With r2SCAN+U, we obtain for NiGeO₃ (R3̄) a calculated direct band gap of 3.80 eV. With r2SCAN+rVV10, we obtain for HgIn₂Se₃ (Pmma) a heat of formation of -0.4 eV/atom.